diamond (Fd-3m) with B_C defects at a concentration of 5.5×10²¹ cm⁻³ (site fraction 3.12%), periodic neutral impurities, r2SCAN lattice of the undoped host, spin-orbit coupling neglected
functional: r2SCAN
remark: the same calculation in HSE06 missed its lab check
computed change in the band gap on doping (between the host-like band edges): -0.136 eV

the second transition state in the aqueous oxidation of the Al-N bond of Al(OH)2(H2O)-NH2 (a cluster model of AlN) by H2O2, 3 further explicit waters, etchant at 1 mol/L, multistep oxidation; at this point: N-O forms, Al-N breaks, O-O breaks and H transfer
functional: ωB97M-V/SMD//B3LYP-D4
remark: probably too high, as this functional overestimates saddles with a long O-O bond
Al-N Wiberg bond order (bond to the leaving group): 0.12
intrinsic atomic orbital charge on the central Al: 1.52 e
intrinsic atomic orbital charge on the leaving N: -0.67 e

wurtzite aluminum nitride, interstitial H neighboring Ge substituting for Al (Hᵢ–Ge_Al), charge +1, spin 1/2, about Cs symmetry, nucleus: Ge with 4 N at 1.87 Å, part of the defect, 2.52 Å from the atom with the most spin
functional: PBEsol on HSE06 geometries
remark: this charge is never the stable one
quadrupole coupling eQVzz/h of ⁷³Ge: -3.24 MHz
net spin on the atom (in its Voronoi cell): 0.002 electrons

single germanium vacancy near the boundary between SiO₂ and (001) Si₀.₅Ge₀.₅ pseudomorphically strained to silicon, 4.9 Å deep on the Si₀.₅Ge₀.₅ side of interface 2, site with 2 Ge and 2 Si bonds, E_F = E_VBM(Si₀.₅Ge₀.₅), μ from Ge
functional: HISS
remark: one site in one model; a nearby site is lower; a lower state of another sort isn't counted; the defect moves or rebonds away from this site; not checked against measurements
formation energy (charge -2): 4.89 eV

F on O's site in amorphous In-Ga-Zn oxide (In:Ga:Zn = 1:3:2), at an O site originally bonded to Ga at 1.85 Å, In at 2.06 Å, In at 2.12 Å, Zn at 2.47 Å
functional: r2SCAN
remark: a learned potential made the glass; not checked against measurements; one site in one model; one of its charges may have a lower form; the ion has left its site, so it's more like an interstitial near a neutral vacancy; it settled at another place or with other bonds
transition level below conduction band (+1/-1): -1.02 eV

hydroxylated β-Ga2O3(010), with 5.8 terminal OH and 5.8 bridging OH per nm², reaction O-InEt2* + H2O → O-InEt(OH)* + C2H6 (co-reactant's ligand exchange; following O-H* + InEt3 → O-InEt2* + C2H6; the grafted In is bonded to one O and two OH of the surface), 1.37 nm² cell
functional: r2SCAN+rVV10
zero-point correction to the adsorption energy before reaction: 0.14 eV
zero-point correction to the reaction energy (from the separated reactants to the separated products): 0.09 eV

zirconium disilicide (space group Cmcm), randomly distributed O interstitials, N_defects/N_sites = 5.9/100
functional: LDA on PBEsol geometries
density of states at the Fermi level: 0.25 states/(eV atom)

diffusion of the O interstitial or interstitialcy along the (10-11) twin boundary in WC-type TaN
functional: r2SCAN
remark: not checked against measurements
migration barrier (along [1-210]): 3.61 eV
migration barrier (along [10-1-2]): 3.61 eV
migration barrier in the easiest direction minus the bulk's: -0.64 eV
migration barrier in the easiest direction minus the bulk's, plus the segregation energy: -3.87 eV

the aqueous cleavage of the Si-N bond of Si(NHSiH3)2(NH2)-NHSiH3 (a cluster model of silicon nitride) by HF with HCl, 3 further explicit waters, etchant at 1 mol/L, its parts already together, associative path
functional: ωB97M-V/SMD//B3LYP-D4
remark: this method missed its lab check; ωB97M-V's Si-N barriers are far below those from measured etch rates
gas-phase electronic part of the Gibbs energy barrier at 25 °C: 41.2 kJ/mol
continuum solvation part of the Gibbs energy barrier at 25 °C: -1.1 kJ/mol
zero-point part of the Gibbs energy barrier at 25 °C: -10.2 kJ/mol
thermal enthalpy part of the Gibbs energy barrier at 25 °C: 2.9 kJ/mol
entropic (-TΔS) part of the Gibbs energy barrier at 25 °C: -7.2 kJ/mol

hafnium silicate (space group I4₁/amd), Zn substituting for Hf (ZnHf), total magnetic moment 1 μB for q = -1 and 0 μB for q = -2
functional: r2SCAN
remark: one charge is never the lowest (negative U); less sure for a partly filled level; such values missed their lab check
effective phonon energy (charge -1, along the -1/-2 configuration coordinate): 21 meV
relaxation energy (charge -2, from the geometry of charge -1): 0.56 eV
Huang Rhys factor (charge -2, from the geometry of charge -1): 12
effective phonon energy (charge -2, along the -1/-2 configuration coordinate): 30 meV
emission width at 0 K (electron capture at charge -1): 0.47 eV

Al4Sb3As (space group P-43m), Pt on Al's site, an ordered alloy
functional: DD-RSH-CAM
remark: spin-orbit coupling matters here, and is left out; less sure for a partly filled d or f shell; a charge may not be stable
transition level above valence band (-1/-2): 1.42 eV
transition level below conduction band (-1/-2): 0.05 eV

monoclinic HfO2 (space group P21/c), In on Hf's site next to Zr on Hf's site, charge 0, spin 1/2, about C1 symmetry, nucleus: Hf with 7 O at 2.05 to 2.24 Å, 2.11 Å from the atom with the most spin
functional: HSE06
remark: the isotropic part lacks core polarization
isotropic ¹⁷⁷Hf hyperfine coupling a: -15.9 MHz
axial ¹⁷⁷Hf hyperfine coupling b (A∥ = a + 2b): -0.65 MHz

interstitial N atom beneath the Mo(100) surface, nitrogen overlayer of 10.1 atoms/nm² (8 per cell), most loosely bound atom at its most stable interstitial site within a depth of 2.15 Å, others left adsorbed
functional: rev-vdW-DF2
largest displacement of a host atom (in the cell, from all its N atoms together): 1.27 Å
strain energy of the host lattice (in the cell, from all its N atoms together): 4.37 eV

amorphous In-Ga-Zn oxide (In:Ga:Zn = 1:1:2), O atom (of a hydroxyl; neighbours Zn at 2.03 Å (which has 4 O), Zn at 2.11 Å (5 O), In at 2.18 Å (6 O); H at 0.983 Å; 0.98 Å from the defect) at interstitial H (charge +1; as a hydroxyl; nearest metals In at 2.5 Å, Zn at 2.5 Å, Zn at 2.5 Å, Ga at 2.9 Å and In at 3.2 Å), 1 eV broadening, energy scale calibrated to ZnO's measured peak
functional: r2SCAN with a full core hole
remark: not checked against measurements; a learned potential made the glass
peak cross-section of the O K-edge absorption (1st of 2 peaks): 1.48 Mb
peak cross-section of the O K-edge absorption (2nd of 2 peaks): 0.73 Mb

alpha-aluminum oxide (space group R3̄c), interstitial Cu neighboring Ga substituting for Al (Cuᵢ–Ga_Al), charge +2, spin 1/2, about C1 symmetry, nucleus: Cu with 6 O at 1.90 to 2.04 Å and 2 Al at 2.24 to 2.25 Å, part of the defect and with the most spin
functional: PBEsol on HSE06 geometries
remark: transition-metal guests' couplings missed their lab check; the orbital term is left out, and may be large
axial ⁶³Cu hyperfine coupling b (A∥ = a + 2b): 218 MHz

2H-molybdenum diselenide (space group P6₃/mmc), Ni substituting for Mo (NiMo)
functional: HSE06
distance from the Ni atom to its nearest neighbour, Se (charge -2): 2.29 Å
displacement of the Ni atom from the lattice site (charge -2): 0.66 Å